Compound & System & Method & Remark & Shortest nonbonded distance from adsorbate S to surface Ti [Å] & Largest change in S-H bond length on adsorption [Å] \\
\hline
H$_2$S adsorbed on fluorinated anatase TiO$_2$(101), with 5.2 terminal F and 5.2 bridging F per nm² & undissociated, 0.86 molecules/nm² & r2SCAN+rVV10 & the gap nearly closes, so it's sensitive to the cell and method & 4.14 & 0.001 \\